DFT results

Calculations on a full inhibitor layer of 1,2,4-triazole (bound by triazole → C2H3N3*) on pristine Mo(110) (1.54 nm² slab cell, inhibitor loading 2.6 molecules/nm²) with r2SCAN+rVV10 (remark: this method missed its lab check on layers' densities and losses) yield a layer-averaged reaction energy per molecule of -5.01 eV and a reaction energy of putting back the most weakly held molecule of -4.76 eV.

Calculations on a full inhibitor layer of tris(dimethylamino)(methyl)silane (bound by SiMe(NMe2)3 + H* → SiC5H15N2* + C2H7N) on amorphous Al$_{2}$O$_{3}$ surface with an OH density of 7.2 nm⁻² (1.11 nm² slab cell, inhibitor loading 1.8 molecules/nm²) with rev-vdW-DF2//r2SCAN+rVV10 (remark: r2SCAN+rVV10 missed its lab check on layers' densities and losses; one patch of a glass that a learned potential made; the full layer is bonded otherwise than a lone molecule; the slab has a lower form) yield a layer-averaged reaction energy per molecule of -1.31 eV and a reaction energy of putting back the most weakly held molecule of -1.25 eV.

Calculations on a full inhibitor layer of 1-hexyne (bound by BuCCH → C6H9* + ½ H2) on pristine Cu(111) (1.48 nm² slab cell, inhibitor loading 6.1 molecules/nm²) with r2SCAN+rVV10 (remark: this method missed its lab check on layers' densities and losses) yield a layer-averaged reaction energy per molecule of -1.18 eV and a reaction energy of putting back the most weakly held molecule of -1.47 eV.

With ωB97M-V//r2SCAN+rVV10, we obtain for a full inhibitor layer of (dimethylamino)trimethylsilane (bound by SiMe3(NMe2) + H* → SiC3H9* + C2H7N) on monoclinic ZrO$_{2}$($\bar{1}$11), hydroxylated (4.5 bridging OH per nm²) (1.33 nm² slab cell, inhibitor loading 3.0 molecules/nm²) (remark: r2SCAN+rVV10 missed its lab check on layers' densities and losses) a layer-averaged reaction energy per molecule of -1.10 eV and a reaction energy of putting back the most weakly held molecule of -1.06 eV.

Calculations on a full inhibitor layer of FC6H4NH2 (bound by FC6H4NH2 → C6H5NF* + ½ H2) on pristine Ru(0001) (1.57 nm² slab cell, inhibitor loading 2.5 molecules/nm²) with r2SCAN+rVV10 (remark: this method missed its lab check on layers' densities and losses) yield a layer-averaged reaction energy per molecule of -2.17 eV and a reaction energy of putting back the most weakly held molecule of -0.95 eV.

Calculations on a full inhibitor layer of N,N-dimethylaniline (bound by PhNMe2 → C8H10N* + ½ H2) on pristine W(110) (1.48 nm² slab cell, inhibitor loading 2.0 molecules/nm²) with RPBE//r2SCAN+rVV10 (remark: r2SCAN+rVV10 missed its lab check on layers' densities and losses) yield a layer-averaged reaction energy per molecule of -0.12 eV and a reaction energy of putting back the most weakly held molecule of 0.62 eV.

Calculations on a full inhibitor layer of (dimethylamino)trimethylsilane (bound by SiMe3(NMe2) + H* → SiC3H9* + C2H7N) on amorphous HfO$_{2}$ surface with an OH density of 6.7 nm⁻² (1.19 nm² slab cell, inhibitor loading 2.5 molecules/nm²) with HSE06-D3(BJ)//r2SCAN+rVV10 (remark: r2SCAN+rVV10 missed its lab check on layers' densities and losses; one patch of a glass that a learned potential made; sensitive to the site) yield a layer-averaged reaction energy per molecule of -1.05 eV and a reaction energy of putting back the most weakly held molecule of -0.93 eV.

With optB88-vdW//r2SCAN+rVV10, we obtain for a full inhibitor layer of butanethiol (bound by BuSH + NH2* → C4H9S* + NH3) on a-Si$_{3}$N$_{4}$ with 4.3 NH$_{2}$/nm² and 4.3 NH/nm² (1.16 nm² slab cell, inhibitor loading 2.6 molecules/nm²) (remark: r2SCAN+rVV10 missed its lab check on layers' densities and losses; one patch of a glass that a learned potential made; the slab has a lower form; this layer may not form) a layer-averaged reaction energy per molecule of -0.51 eV and a reaction energy of putting back the most weakly held molecule of -0.56 eV.

Calculations on a full inhibitor layer of (dimethylamino)dimethyl(3,3,3-trifluoropropyl)silane (bound by SiMe2(C2H4CF3)(NMe2) + H* → SiC5H10F3* + C2H7N) on amorphous SiO$_{2}$ surface with an OH density of 4.1 nm⁻² (1.45 nm² slab cell, inhibitor loading 2.1 molecules/nm²) with rev-vdW-DF2//r2SCAN+rVV10 (remark: r2SCAN+rVV10 missed its lab check on layers' densities and losses; one patch of a glass that a learned potential made; the slab has a lower form) yield a layer-averaged reaction energy per molecule of -1.02 eV and a reaction energy of putting back the most weakly held molecule of -1.11 eV.

With optB88-vdW//r2SCAN+rVV10, we obtain for a full inhibitor layer of aniline (bound by aniline + OH* → C6H6N* + H2O) on hexagonal-phase La$_{2}$O$_{3}$(0001) hydroxylated to 10.0 OH groups/nm² (1.20 nm² slab cell, inhibitor loading 3.3 molecules/nm²) (remark: r2SCAN+rVV10 missed its lab check on layers' densities and losses; sensitive to the site; the full layer is unfavourable at 200 °C and 100 Pa; the slab has a lower form) a layer-averaged reaction energy per molecule of 0.32 eV and a reaction energy of putting back the most weakly held molecule of 0.60 eV.

Calculations on a full inhibitor layer of ethanol (bound by EtOH + OH* → C2H5O* + H2O) on amorphous Ta$_{2}$O$_{5}$ surface with an OH density of 4.7 nm⁻² (1.27 nm² slab cell, inhibitor loading 4.7 molecules/nm²) with ωB97M-V//r2SCAN+rVV10 (remark: r2SCAN+rVV10 missed its lab check on layers' densities and losses; one patch of a glass that a learned potential made; the slab has a lower form) yield a layer-averaged reaction energy per molecule of -0.25 eV and a reaction energy of putting back the most weakly held molecule of 0.06 eV.

With optB88-vdW//r2SCAN+rVV10, we obtain for a full inhibitor layer of acetylacetone (enol) (bound by Hacac + OH* → C5H7O2* + H2O) on disordered RuO$_{2}$ on Ru(0001) with an OH density of 3.8 nm⁻² (ruthenium native-oxide model) (1.57 nm² slab cell, inhibitor loading 2.5 molecules/nm²) (remark: r2SCAN+rVV10 missed its lab check on layers' densities and losses; its electronic state is in doubt; one patch of a glass that a learned potential made; sensitive to the site) a layer-averaged reaction energy per molecule of -0.56 eV and a reaction energy of putting back the most weakly held molecule of -0.09 eV.